Computed values

Q: What does rev-vdW-DF2 give for SiCl₄* → SiCl₃* + Cl* on the Si/Ti-terminated C54-TiSi₂(131) surface (lattice parameters a < b < c)?
A: The d_TS(Si-Cl), breaking bond is 2.24 angstrom, the imaginary frequency of the transition state (magnitude, rigid slab) is 119 cm⁻¹, the net atomic Bader charges summed over the adsorbate in the transition state is -0.41 e and the ΔE_ZPE‡ for the forward reaction is -0.04 eV.